HSE06 run on 4H-SiC [P63mc], C on Si's site next to F on C's site, on the hexagonal site of Si and the quasi-cubic site of C, net spin 1 μB at charge 0 and 0 μB at charge -1 (remark: such values missed their lab check) finished: emission width at 0 K (hole capture at charge -1) = 0.56 eV